Calculations on a (111) slab of cubic Na₂S (3.8 Å thick layer) with r2SCAN yield a calculated bandgap energy of 2.8 eV.